Calculated properties

r2SCAN shifted to the HSE06 gap gives Ba4LaTiNb3O15 (space group P3m1) a direct absorption onset at α = 1 μm⁻¹ of 4.37 eV, a calculated offset of the absorption onset above the band gap of 0.27 eV, a direct absorption onset at α = 10 μm⁻¹ of 4.62 eV, an optical absorption coefficient for vertical transitions at a wavelength of 589 nm of 0.00 per μm and an ideal solar cell efficiency for a 0.5 μm thick absorber with direct absorption only of 0.0 %. r2SCAN shifted to the HSE06 gap predicts that Ba2Ti3O8 (space group C2/m) has a direct absorption onset at α = 1 μm⁻¹ of 4.61 eV, a calculated offset of the absorption onset above the band gap of 0.29 eV, a direct absorption onset at α = 10 μm⁻¹ of 4.77 eV, an optical absorption coefficient for vertical transitions at a wavelength of 589 nm of 0.00 per μm and an ideal solar cell efficiency for a 0.5 μm thick absorber with direct absorption only of 0.0 %.